Simulation summary

Task: estimate the HSE06 result for a (100)-oriented surface of strontium ruthenium iridium silicide SrRuIrSi2 (I-4m2) (8.3 Å film) (remark: doubtful: it includes the strain energy of another functional's geometry).
Answer: surface energy 1.9 J/m²

Q: What does r²SCAN give for a neutral H interstitial in Ca4HfNb3N8 (R-3m) (32-atom cell, from the pure elements)?
A: The formation energy is 1.1 eV.

Task: estimate the rev-vdW-DF2 result for a Nb substitutional on Ta in tantalum tungsten germanide TaWGe (P31m) (1 in 9) (remark: doubtful: it includes the strain energy of another functional's geometry).
Answer: ΔE_sub -0.1 eV

Task: estimate the TM result for C2Hf8N3 (C2/m).
Answer: DOS within ~0.4 eV of EF 0.430 states/eV per atom

Task: estimate the PBEsol result for a (010)-oriented surface of Ti-In compound Ti5In (Amm2) (4.4 Å film).
Answer: vacuum work function 3.5 eV

Q: What does AM05 give for an As substitutional on Sn in Ca-Pt-Sn compound CaPtSn (P31m) (1 in 9)?
A: The DOS within ~0.4 eV of EF is 0.479 states/eV per atom.

Task: estimate the r²SCAN result for neutral antisite In on the Pd sublattice (next to 6 Au, 2 In and 4 Pd) in Pd-Au-In compound Pd6Au5In (Immm) (36-atom cell).
Answer: mean outward relaxation of the nearest neighbours around the defect 0.031 Å and maximum host-atom displacement 0.169 Å

Task: estimate the GAM result for the hafnium zirconium titanium nitride Hf4ZrTiN6 (P-1).
Answer: DOS within ~0.4 eV of EF 0.348 states/eV per atom

Q: What does HSE06 give for a (10-10)-oriented surface of Nb-W-Mo compound Nb4W3Mo2 (P-3m1) (7.8 Å film)?
A: The calculated band gap is 0.0 eV.

Task: estimate the PBEsol result for the barium tantalum oxide BaTa2O6 (P-31m).
Answer: lowest optical-branch frequency at the BZ center (negative for an imaginary mode) 32.23 cm⁻¹, direction-averaged optical dielectric constant 4.048, n_avg (long-wavelength limit, mean over directions) 2.012 and ne − no -0.275

Q: What does HSE06 give for Au2GeO3 (Cc)?
A: The calculated band gap is 1.6 eV.

Task: estimate the PBEsol result for the magnesium actinium rhenium oxide MgAcReO6 (P312).
Answer: direction-averaged hole mass mh (harmonic mean) 2.021 m₀, Voigt–Reuss–Hill shear modulus 44.18 GPa, Hill Young's modulus EH 117.5 GPa, elastic stiffness c11 194.7 GPa and elastic stiffness c12 96.75 GPa

Q: What does r²SCAN give for the hafnium vanadium carbide Hf2VC3 (P-3m1)?
A: The DOS within ~0.4 eV of EF is 0.316 states/eV per atom.

Task: estimate the r²SCAN+SOC result for a (010)-oriented surface of lithium cadmium indium selenide LiCdInSe3 (Cm) (6.3 Å film) (remark: doubtful: it includes the strain energy of another functional's geometry).
Answer: surface energy 0.4 J/m²

Task: estimate the LDA result for the neutral Si self-interstitial in C2MoSi (R3m) (28-atom cell) (remark: doubtful: the average over energy may be far from the value at the Fermi level itself, and can even change the other way).
Answer: DOS within ~0.4 eV of EF 0.449 states/eV per atom

Q: What does HSE06 give for HfRhAs (P-62m)?
A: The calculated band gap is 0.0 eV.

Q: What does optPBE-vdW give for a (010)-oriented surface of Y-Zn-Al compound Y6Zn5Al (Cmmm) (7.5 Å film)?
A: The DOS within ~0.2 eV of EF is 0.898 states/eV per atom.

Task: estimate the HSE06 result for a Sr substitutional on K in ordered K0.5Na0.5C (Pnma) (1 in 8) (remark: doubtful: it includes the strain energy of another functional's geometry).
Answer: ΔE_sub 0.8 eV

Q: What does revTPSS give for Co substituting for Cr in Cr3Si (Pm-3n) (1 in 24) (remark: doubtful: it includes the strain energy of another functional's geometry)?
A: The ΔE_sub is 0.7 eV.

Task: estimate the r²SCAN+rVV10 result for In substituting for V in SrVSi2O7 (P21/m) (1 in 4).
Answer: net spin magnetisation per cell 2 μ_B and largest atomic spin magnetic moment 0.560 μ_B

Q: What does WC give for Cr substituting for Al in β1-Cu3Al (Fm-3m) (1 in 8) (remark: doubtful: it includes the strain energy of another functional's geometry)?
A: The ΔE_sub is 1.7 eV.

Q: What does PBEsol+D3(BJ) give for a (001)-oriented surface of aluminum phosphide AlP (P4_2/mnm) (11.7 Å film)?
A: The calculated direct gap Eg,dir is 1.943 eV.
In experiments on bulk AlP (F-43m), the smallest direct gap is 3.62 eV.

Task: estimate the vdW-DF2 result for CaAg5 (F-43m).
Answer: DOS within ~0.4 eV of EF 0.389 states/eV per atom

Q: What does PBEsol give for a neutral Nb interstitial in AlNbCN (P3m1) (36-atom cell, from the pure elements) (remark: doubtful: a reported test of magnetic order or of stability may not show what is said of it)?
A: The formation energy is 1.2 eV.